First-principles data

| Compound | Space group | Method | Remark | Energy of formation [eV per atom] |
|---|---|---|---|---|
| K4OBrI | I4mm | DFT-r2SCAN | - | -1.65 |
| LaYO3 | P21/m | N12 | doubtful: it includes the strain energy of another functional's geometry | -3.42 |
| ordered W0.75Mo0.25Ge0.25Si1.75 | P4mm | PET-MAD-S 1.6 (machine-learned potential) | - | -0.29 |
| In2MnCdF6 | Fm-3m | OFR2 | not the ground state; doubtful: it includes the strain energy of another functional's geometry | -1.99 |
| ordered Sr0.5Ca0.5ClBr | P-1 | SevenNet-0 (machine-learned potential) | - | -2.37 |
| Cd4BeSe2Te3 | Imm2 | r²SCAN+rVV10 | - | -0.55 |
| ScTiP | P4/nmm | DFT-r2SCAN | - | -1.26 |
| MgPb3S2Se2 | Pmm2 | DFT (LDA) | doubtful: it includes the strain energy of another functional's geometry | -0.71 |